Computed values

| compound | space group | system | functional | result |
|---|---|---|---|---|
| CaB₂C₂(101) surface | I4/mcm | - | r2SCAN | surface energy 1.5 J/m² |
| SrThAsP | R3m | - | r2SCAN+rVV10 | magnetic moment 0.0 μB per atom |
| La2YMg2 | I4/mmm | - | PBEsol with the coupling to phonons | Sommerfeld coefficient γ 24.46 mJ/(mol K²) |
| Y₂O₂Se | I4/mmm | - | r2SCAN | density 5.44 g/cm³; energy above competing phases 45 meV/atom; cohesive energy 6.67 eV/atom |
| Zr9S2 | P21/c | (10-1) surface | r2SCAN | work function 3.4 eV |
| AgAlTe₂(102) surface | I4̄2d | - | r2SCAN+rVV10 | surface energy 0.5 J/m² |
| LiGaGe₂Si₅As₂ | P3m1 | - | r2SCAN+rVV10 | density 3.63 g/cm³; energy above competing phases 112 meV/atom; cohesive energy 4.00 eV/atom |
| ZrPd₂Be₃ | P6/mmm | - | isotropic Eliashberg theory in r2SCAN | superconducting temperature by isotropic Eliashberg theory in r2SCAN 20.4 K |